Computed values

NbCu7 (No. 225), (001) plane strained biaxially by +1.6%, remaining dimensions unchanged by DFT-PBEsol (remark: doubtful) => near-Fermi-level density of states (DOS, window half-width ≈ 0.2 eV) 0.657 states/eV per atom, largest local magnetic moment (spin contribution) 0.872 μB
ScRhIn5 (No. 123), uniaxial strain ε = +1% along [100] by SCAN => near-Fermi-level density of states (DOS, window half-width ≈ 0.2 eV) 0.298 states/eV per atom
LaPdCuZn (No. 160), under biaxial strain of -1% in the (0001) plane by r²SCAN+rVV10 => near-Fermi-level density of states (DOS, window half-width ≈ 0.2 eV) 0.576 states/eV per atom, Fermi velocity averaged over the Fermi surface 5.173 10⁵ m/s, ΔE vs. the undeformed cell 1.725 meV per atom, average in-plane stress (σ_xx + σ_yy)/2 (tensile > 0) -1.369 GPa
rutile vanadium dioxide, [001]–[100] shear strain: +3% by BEEF-vdW => near-Fermi-level density of states (DOS, window half-width ≈ 0.2 eV) 0.540 states/eV per atom, spin polarization around the Fermi energy 99.51 %, largest local magnetic moment (spin contribution) 1.074 μB, ΔE vs. the undeformed cell 3.490 meV per atom, shear stress component 3.679 GPa
W2CoNiAl4 (No. 123) by DFT-r2SCAN => near-Fermi-level density of states (DOS, window half-width ≈ 0.2 eV) 0.385 states/eV per atom
RuNiPtGa (No. 216), same cell size and shape as RuNiPtAl by optB88-vdW+SOC => near-Fermi-level density of states (DOS, window half-width ≈ 0.2 eV) 1.414 states/eV per atom, largest local magnetic moment (spin contribution) 0.001 μB
BaRu2SiP (No. 107), uniaxial strain ε = -2% along [001] by DFT-PBEsol => near-Fermi-level density of states (DOS, window half-width ≈ 0.2 eV) 0.386 states/eV per atom, ΔE vs. the undeformed cell 1.420 meV per atom, uniaxial normal stress (compression negative) -1.266 GPa
CeBiTe (P4/nmm), on the lattice of LaBiTe by DFT-r2SCAN => near-Fermi-level density of states (DOS, window half-width ≈ 0.2 eV) 1.760 states/eV per atom, spin polarization around the Fermi energy 97.25 %, largest local magnetic moment (spin contribution) 0.963 μB